Calculations on a ligand-exchange intermediate for Al(CH3)2Cl(g) + BH3(g) → AlH(CH3)2(g) + BH2Cl(g) (total spin 0, having both the existing and the new bonds) with r²SCAN-D4//ωB97X-D3(BJ) (remark: not checked against measurements) yield an enthalpy change from the free reactants at 298 K of -93.2 kJ/mol. With RPBE, we obtain for a surface Ti vacancy on C49-TiSi2(130) with Si/Ti termination (most stable termination, unreconstructed) (remark: the same calculation in r2SCAN missed its lab check on pure metals' adatoms; its lowest form is Si vacancy plus Ti vacancy plus Si adatom; a lower path may exist; uses lower magnetic states in which it wasn't relaxed; this ideal face wouldn't be stable in equilibrium) a hopping barrier along [001] of 1.76 eV, a total activation energy of diffusion (E_form + E_mig) in the [001] direction, stoichiometric crystal at 300 °C of 1.96 eV, a migration energy barrier E_m along [001] with respect to the path's lowest metastable configuration of 1.53 eV, an E_saddle (along [001], relative to the unreconstructed defect) of 1.76 eV, a migration barrier perpendicular to [001] of 3.44 eV and an E_a of diffusion ⊥ [001], formation energy included, stoichiometric crystal at 300 °C of 3.64 eV. With transition-state theory on rev-vdW-DF2//r²SCAN+rVV10, we obtain for the reaction Si2H6(g) + H* → SiH3* + SiH4(g) (exchange with a surface group; the molecule's Si atom gives one of its own H atoms to the leaving group, and takes the surface's) at a surface Si atom on Si(001)-(2×1)-H surface, one Ge atom located just below the surface reaction site (in-plane supercell area 2.36 nm²) (remark: not checked against measurements) a log10[k(800 °C)/s⁻¹], starting from the adsorbed state of 4.5. Calculations on an In atom (bonded to 5 O at 2.02 to 2.18 Å) in amorphous InGaZnO4 generated with a cooling rate of 3 K/ps (defect-free, melt-quenched sample 8) with r2SCAN (remark: such values missed their lab check, which had only other elements; a learned potential made the glass) yield a ¹¹⁵In quadrupolar coupling constant C_Q of 352 MHz and a quadrupole asymmetry parameter η of 0.69. With r²SCAN+rVV10, we obtain for the reaction O(surface) + H2S(g) → S(surface) + H2O(g) on S-substituted wurtzite ZnO(10-10) (1.5 O per nm² replaced, starting from the bare surface) (1.34 nm² slab cell) (remark: not checked against measurements) an average ΔE of reaction over the coverage range from zero to the present coverage of -1.22 eV and an average reaction energy from 0.7 per nm² to this coverage of -1.22 eV. Calculations on an N atom (in C6H18N3Sn; bonded to 2 C and Sn) of reacted Sn(NMe2)4 (split into C6H18N3Sn (on Co and Si) and C2H6N (on Si)) on CoSi2(111) (bare, Si-Co-Si termination) (coverage 0.91 × 10¹⁴ cm⁻²) with r²SCAN on r²SCAN+rVV10 geometries (remark: other products may be lower) yield a Bader atomic charge q(N) in the electronic ground state of -1.28 e. Calculations on NF3 adsorbed at the bare (100) facet of TiN (coverage 0.86 per nm², reacted: split into N (on N and Ti) and 3 × F (on Ti), 3 F-N bonds opened) with rev-vdW-DF2 (remark: the same calculation in r2SCAN+rVV10 missed its lab check; other products may be lower) yield a reactive chemisorption energy, gas-phase reference (negative = exothermic) of -9.73 eV. With r2SCAN, we obtain for Zr-substituted ZnO (P63mc, Zn-site dopant fraction 1.39%, dopant density 5.9×10²⁰ cm⁻³) (without spin-orbit coupling, periodic arrangement of neutral dopant atoms, undoped bulk r2SCAN cell dimensions) (remark: not checked against measurements) an E_F relative to the CB edge of 1.203 eV.